We ran DFT-PBEsol on ordered In$_{0.75}$Ga$_{0.25}$TaO$_4$ (C2, #5) (fixed In$_3$GaV$_4$O$_{16}$ cell) and found that its direction-averaged hole mass m$_h$ (harmonic mean) is 2.461 m_e.
When NaBrF (I4/mmm, #139) (fixed NaClF cell) is calculated with DFT (LDA), the direction-averaged hole mass m$_h$ (harmonic mean) is 0.965 m_e.
When Cs$_3$AuGe$_4$ (Pmmn, #59) (uniaxial [010] strain of -1%) is calculated with DFT (LDA), the direction-averaged hole mass m$_h$ (harmonic mean) is 0.442 m_e.
When MgZn7O8 (Cm) (+1.6% biaxial strain in the (100) plane, other dimensions held) is calculated with DFT-PBEsol, the direction-averaged hole mass m$_h$ (harmonic mean) is 0.513 m_e, the strain-induced change in total energy is 5.310 meV per atom and the mean in-plane stress σ$_∥$ (positive = tensile) is 4.657 GPa.
When C7H4F2Se (P21/m) (at 0.5 GPa) is calculated with DFT (LDA), the direction-averaged hole mass m$_h$ (harmonic mean) is 6.714 m_e.
We ran DFT-PBEsol on CsCl3 (R-3m) and found that its direction-averaged hole mass m$_h$ (harmonic mean) is 1.980 m_e, its C11 is 10.77 GPa, its C12 is 9.40 GPa, its C13 is 7.21 GPa and its C33 is 10.24 GPa.
We ran DFT-PBEsol on Cu$_2$ZnGa$_2$S$_5$ (Cm, #8) (+1.2% (010) biaxial strain) and found that its direction-averaged hole mass m$_h$ (harmonic mean) is 0.690 m_e, its strain-induced change in total energy is 2.410 meV per atom and its mean in-plane stress σ$_∥$ (positive = tensile) is 1.828 GPa.
When Hf2ZrTiO8 (C2/m) (+1.5% biaxial strain in the (001) plane, other dimensions held) is calculated with DFT-PBEsol, the direction-averaged hole mass m$_h$ (harmonic mean) is 2.203 m_e, the strain-induced change in total energy is 7.860 meV per atom and the mean in-plane stress σ$_∥$ (positive = tensile) is 7.371 GPa.
When ordered Al$_{0.5}$In$_{0.25}$Ga$_{0.25}$Se$_{0.5}$S$_{0.5}$ (P1, #1) is calculated with rev-vdW-DF2 (remark: doubtful: it relaxed to a cell whose proportions differ from the given one's by over 8%), the direction-averaged hole mass m$_h$ (harmonic mean) is 0.393 m_e and the ΔE relative to the Cm ordered structure (0% unlike pairs) is -4.280 meV per atom.
We ran r2SCAN+D4 on C8H4As2 (P21/c) (at 4 GPa) and found that its direction-averaged hole mass m$_h$ (harmonic mean) is 0.650 m_e.
We ran DFT-r2SCAN on In6Al3GaP10 (Pm) (-3% biaxial strain in the (100) plane) and found that its direction-averaged hole mass m$_h$ (harmonic mean) is 0.270 m_e, its strain-induced change in total energy is 22.25 meV per atom and its mean in-plane stress σ$_∥$ (positive = tensile) is -5.174 GPa.
We ran MN15-L on B5H9 (I4mm) (remark: doubtful) and found that its direction-averaged hole mass m$_h$ (harmonic mean) is 2.020 m_e.
When ordered KFeAl$_{0.5}$Ga$_{0.5}$H$_6$ (C2, #5) (+1.5% (001) biaxial strain) is calculated with DFT-PBEsol (remark: doubtful), the direction-averaged hole mass m$_h$ (harmonic mean) is 6.972 m_e.
We ran r2SCAN+D3(BJ) on La2GeBr2 (P-3m1) (+3.38% shear strain between [1-100] and [11-20]) (remark: doubtful) and found that its direction-averaged hole mass m$_h$ (harmonic mean) is 0.960 m_e.
We ran DFT-PBEsol on pyrite-type SnO2 (Pa-3) (+2.25% shear strain between [110] and [001]) (remark: doubtful) and found that its direction-averaged hole mass m$_h$ (harmonic mean) is 2.305 m_e.
When fcc Xe (Fm-3m) is calculated with r2SCAN+D3(BJ), the direction-averaged hole mass m$_h$ (harmonic mean) is 1.523 m_e.
When ZnCd$_5$Se$_3$Te$_3$ (Pm, #6) is calculated with DFT-r2SCAN, the direction-averaged hole mass m$_h$ (harmonic mean) is 0.236 m_e.
We ran DFT (LDA) on CsMg$_3$ZnPAs$_2$ (Pmm2, #25) (-0.5% (010) biaxial strain) and found that its direction-averaged hole mass m$_h$ (harmonic mean) is 0.384 m_e.
We ran DFT-r2SCAN on β-Ge$_3$N$_4$ (P6$_3$/m, #176) (sheared by +2.4% between the [1$\bar{1}$00] and [11$\bar{2}$0] axes) (remark: doubtful: two programs disagree under PBEsol) and found that its direction-averaged hole mass m$_h$ (harmonic mean) is 6.119 m_e.
We ran r2SCAN-L on Li2TiCl6 (P-31m) (remark: doubtful) and found that its direction-averaged hole mass m$_h$ (harmonic mean) is 1.740 m_e.
We ran DFT-r2SCAN on K$_2$CuCl$_3$ (I4/mmm, #139) and found that its direction-averaged hole mass m$_h$ (harmonic mean) is 2.936 m_e.
We ran rev-vdW-DF2 on PbZnSSe (R3m) (at 1 GPa) and found that its direction-averaged hole mass m$_h$ (harmonic mean) is 0.401 m_e.
When Cs$_2$AuH$_5$ (I4mm, #107) is calculated with DFT-r2SCAN, the direction-averaged hole mass m$_h$ (harmonic mean) is 1.496 m_e.
When BaIn2B2O7 (Cmcm) is calculated with r2SCAN-L, the direction-averaged hole mass m$_h$ (harmonic mean) is 2.224 m_e.